First-principles data

According to LDA, MnCoNi₂ (Pmmm, No. 47) (+0.75% [010] uniaxial strain) has a magnetization M of 1.36 μB per atom.
According to LDA, goethite (HFeO₂) has a magnetization M of 0.00 μB per atom.
According to r²SCAN, V2PBr (Amm2) (at 2.5 GPa) has a magnetization M of 0.20 μB per atom.
According to PBEsol, B20 manganese silicide (P2₁3, No. 198) (+1% isotropic strain within the (001) plane) has a magnetization M of 0.49 μB per atom. In the lab, unstrained MnSi (P213) shows a saturation moment per atom of 0.2 μB (below Curie temperature).
According to RPBE, VHfCN (P4/mmm, No. 123) (in the unit cell of TiHfCN) (remark: doubtful) has a magnetization M of 0.34 μB per atom.
According to HSEsol, VSnTe₄ (P2/m, No. 10) (remark: not the ground state) has a magnetization M of 0.24 μB per atom.
According to AM05, NbCo (Pm3̄m, No. 221) has a magnetization M of 0.00 μB per atom.
At the r²SCAN level, cubic CaVO₃ (Pm3̄m, No. 221) (at a pressure of 9 GPa) (remark: doubtful) shows a magnetization M of 0.13 μB per atom.